Calculated properties

We ran PW91 on the (111) surface of L12 Fe3Pt in Pm-3m (8.6 Å film) and found that its electronic density of states near the Fermi level (within about 0.2 eV) is 1.246 states/eV per atom, its spin polarization ratio near the Fermi energy is -72.54 % and its largest local spin magnetic moment μ<sub>spin</sub> is 2.817 Bohr magnetons.

We ran DFT-LDA on an isolated sheet of SSnTe in P3m1, trigonal (2 monolayers) and found that its electronic density of states near the Fermi level (within about 0.2 eV) is 0.349 states/eV per atom.

When a sheet of 2H-TaS2 in P63/mmc (4 layers) is calculated with PBE+D3(BJ), the electronic density of states near the Fermi level (within about 0.2 eV) is 0.736 states/eV per atom.

When the (100) surface of ScAu2 in I4/mmm (3.5 Å film) is calculated with GGA-PBEsol, the electronic density of states near the Fermi level (within about 0.2 eV) is 0.808 states/eV per atom.

When the (11-20) surface of HfZr in P-6m2 (9.6 Å film) is calculated with GGA-PBE (remark: doubtful), the electronic density of states near the Fermi level (within about 0.2 eV) is 0.890 states/eV per atom.

We ran GGA-PBE on Ge<sub>2</sub>MnNi<sub>2</sub>(001) in Cmcm, orthorhombic (4.8 Å thin film) (remark: doubtful) and found that its electronic density of states near the Fermi level (within about 0.2 eV) is 1.391 states/eV per atom.

We ran GGA-PBE on the (001) surface of Pd in Fm-3m (3.9 Å film) and found that its electronic density of states near the Fermi level (within about 0.2 eV) is 2.069 states/eV per atom.

We ran r2SCAN meta-GGA on a (10-10) film of TiMoN2 (about 7 Å thick) and found that its electronic density of states near the Fermi level (within about 0.2 eV) is 0.555 states/eV per atom.

We ran DFT-LDA on Pt2Mo-type Ni<sub>2</sub>V(110) in Immm, orthorhombic (8.1 Å thin film) and found that its electronic density of states near the Fermi level (within about 0.2 eV) is 1.209 states/eV per atom.

We ran GGA-PBEsol on theta-tantalum nitride(11-20) (8.8 Å thin film) and found that its electronic density of states near the Fermi level (within about 0.2 eV) is 0.503 states/eV per atom.

When hcp copper(11-20) (7.7 Å thin film) is calculated with GGA-PBE, the electronic density of states near the Fermi level (within about 0.2 eV) is 0.386 states/eV per atom.

When CoCuNi(110) in Imm2, orthorhombic (10.1 Å thin film) is calculated with GGA-PBEsol, the electronic density of states near the Fermi level (within about 0.2 eV) is 1.132 states/eV per atom, the spin polarization ratio near the Fermi energy is -73.78 % and the largest local spin magnetic moment μ<sub>spin</sub> is 1.749 Bohr magnetons.

When HfSe<sub>2</sub> (hafnium diselenide) in P6<sub>3</sub>/mmc, hexagonal is calculated with DFT-LDA (remark: doubtful), the electronic density of states near the Fermi level (within about 0.2 eV) is 0.187 states/eV per atom.

When rutile vanadium dioxide(001) (7.0 Å thin film) is calculated with GGA-PBEsol, the electronic density of states near the Fermi level (within about 0.2 eV) is 0.473 states/eV per atom, the spin polarization ratio near the Fermi energy is 81.04 % and the largest local spin magnetic moment μ<sub>spin</sub> is 0.913 Bohr magnetons.

We ran r²SCAN+rVV10 on B2 AlIr(110) (19.0 Å thin film) and found that its electronic density of states near the Fermi level (within about 0.2 eV) is 0.210 states/eV per atom.

When a (100)-oriented surface of Ca<sub>2</sub>CuO<sub>2</sub>Cl<sub>2</sub> (calcium copper oxychloride) in I4/mmm, tetragonal (7.7 Å thin film) is calculated with r2SCAN meta-GGA, the electronic density of states near the Fermi level (within about 0.2 eV) is 0.258 states/eV per atom.